Simulation summary

Formula; System; Method; Remark; Initial-state In 1s binding-energy shift (relative to its element's mean in the defect-free film) [eV]; Initial-state In 1s binding-energy shift (relative to the same atom without the defect) [eV]
amorphous InGaZnO4 cooled from the melt at 3 K/ps; "In atom (bonded to 4 O; 2.66 Å from the defect) at interstitial H (charge +1; as a hydroxyl; nearest metals Zn at 2.4 Å, Zn at 2.5 Å, In at 2.7 Å, Ga at 2.7 Å and Zn at 2.8 Å)"; r2SCAN meta-GGA; "not checked against measurements; a learned potential made the glass; includes a lasting rearrangement of the glass; without the cell's charged background, about 0.2 eV higher per unit of positive charge; with the core hole its sign may differ"; 0.47; 0.03